Computed values

Calculations on a Si vacancy near the interface of SiO2 on the polar faces of 4H-SiC (0.7 Å into the 4H-SiC from interface 1, the Si face, (0001), of 4H-SiC against SiO2) with TASK (remark: one site in one model; the same calculation in HSE06 missed its lab check) yield a -2/-3 trap level above the valence band edge of 4H-SiC of 2.47 eV.